crystal  space group  system  method  remark  result
oxygen  P4_2/mnm  under 6 GPa  sX-LDA  doubtful: the result may have an error that comes from the set-up or the analysis  median of the energy distribution of optical transitions 19.57 eV
magnesium aluminum oxide spinel  -  -  r2SCAN+D3(BJ)  -  median of the energy distribution of optical transitions 14.00 eV
Ti4Co3IrP4  P-43m  -  TASK  -  median of the energy distribution of optical transitions 3.996 eV
Rb3CoH6  Fm-3m  under 3 GPa  HSE06+BSE  -  median of the energy distribution of optical transitions 7.710 eV
SrZrTeO6  P312  under 3 GPa  HLE17  -  median of the energy distribution of optical transitions 9.701 eV
NaYSSe  R3m  shear strain of +3% between the [0001] and [1-100] directions  DFT-PBEsol  -  median of the energy distribution of optical transitions 5.557 eV; strain-induced change in total energy 1.719 meV per atom; τ 0.795 GPa
cubic lead titanium oxide  -  -  TASK  -  median of the energy distribution of optical transitions 6.589 eV
SnPtSSe3  Cm  -  HSE06+BSE  -  median of the energy distribution of optical transitions 3.558 eV
Sr2AlTaO6  P4/mmm  P4/mmm order with 67% unlike pairs  DFT-PBEsol  -  median of the energy distribution of optical transitions 8.371 eV; energy relative to the Fm-3m ordering 46.39 meV per atom
Cd3ZnS4  R-3m  under 4 GPa  DFT (r2SCAN)  -  median of the energy distribution of optical transitions 5.223 eV
Rb2TeO2F4  I4/m  -2.25% axial strain in the [100] direction  HLE16  -  median of the energy distribution of optical transitions 12.07 eV
Pb2H3Cl  P-3m1  -  HSE06+BSE  -  median of the energy distribution of optical transitions 3.876 eV
chalcopyrite silver aluminum diselenide  -  +1.6% axial strain along [110] at fixed cross-section  DFT (r2SCAN)  -  median of the energy distribution of optical transitions 5.798 eV; strain-induced change in total energy 1.705 meV per atom; uniaxial normal stress (compression negative) 1.422 GPa
AgSnTlS3  Cmcm  biaxially strained by -0.8% in the (001) plane  DFT (r2SCAN)  -  median of the energy distribution of optical transitions 3.611 eV; strain-induced change in total energy 0.597 meV per atom; mean in-plane normal stress in the tension-positive convention -0.454 GPa
FrKAlAgCl6  F-43m  -  DFT (r2SCAN)  -  median of the energy distribution of optical transitions 10.12 eV
IrAsTe  Pca2_1  -2.25% axial strain along [010] at fixed cross-section  DFT (r2SCAN)  -  median of the energy distribution of optical transitions 3.848 eV; strain-induced change in total energy 10.58 meV per atom; uniaxial normal stress (compression negative) -7.701 GPa
InB3N2P2  Pmm2  (010) biaxial strain, ε∥ = +3%, ε⊥ = 0  r2SCAN+rVV10  -  median of the energy distribution of optical transitions 2.308 eV; strain-induced change in total energy 42.38 meV per atom; mean in-plane normal stress in the tension-positive convention 15.11 GPa
TlYbF3  Pm-3m  same cell size and shape as CsYbF3  DFT-PBEsol  4f levels left out  median of the energy distribution of optical transitions 7.671 eV
BaCu3InS4  Ama2  -  DFT-PBEsol  -  median of the energy distribution of optical transitions 4.329 eV
CsMgZn3As3  Pmm2  on the lattice of CsCdZn3As3  DFT-PBEsol  -  median of the energy distribution of optical transitions 3.323 eV
Na2Se5  C2/m  -  DFT (r2SCAN)  -  median of the energy distribution of optical transitions 2.717 eV
silicon dioxide  P6_322  -1.6% axial strain in the [11-20] direction  DFT-PBEsol  -  median of the energy distribution of optical transitions 12.85 eV
In2TaNbO8  P2  -  OFR2  -  median of the energy distribution of optical transitions 7.013 eV
Ga5P3As2  C2  -  HSE06+BSE  -  median of the energy distribution of optical transitions 4.385 eV
carbon dioxide  R-3m  under 1 GPa  DD-PBE0  doubtful: the result may have an error that comes from the set-up or the analysis  median of the energy distribution of optical transitions 16.30 eV
indium(II) sulfide  Pnnm  shear strain of +3.38% between the [010] and [100] directions  DFT (r2SCAN)  -  median of the energy distribution of optical transitions 4.633 eV; strain-induced change in total energy 2.713 meV per atom; τ 1.022 GPa
gadolinium orthogallate  Pm-3m  same cell size and shape as LaGaO3  hybrid DFT (HSE06)  doubtful: the result may have an error that comes from the set-up or the analysis  median of the energy distribution of optical transitions 11.75 eV
RhGeS  P2_1/c  same cell size and shape as RhSnS  DFT (r2SCAN)  -  median of the energy distribution of optical transitions 1.797 eV
β-SrGeP2O8  -  biaxially strained by -1.2% in the (001) plane  DFT (r2SCAN)  -  median of the energy distribution of optical transitions 13.20 eV; strain-induced change in total energy 3.229 meV per atom; mean in-plane normal stress in the tension-positive convention -3.108 GPa
bismuth fluoride  P6_3/mmc  under 2.5 GPa  DFT-PBEsol  -  median of the energy distribution of optical transitions 7.596 eV
W3MoO12  I4mm  +2.4% axial strain along [100] at fixed cross-section  TASK  -  median of the energy distribution of optical transitions 5.245 eV
MgZnGa2Al2O8  Imm2  -1% biaxial strain in the (001) plane  DFT-PBEsol  -  median of the energy distribution of optical transitions 10.67 eV; strain-induced change in total energy 1.765 meV per atom; mean in-plane normal stress in the tension-positive convention -2.490 GPa